Calculated properties

Compound & Space group & Method & Energy of mixing from In5SnSb3Te and In5SnBi3Te in the P1 structure [meV/atom] \\
\hline
In5SnBi2SbTe & P1 & r2SCAN+D3(BJ)-ATM & 0.708 \\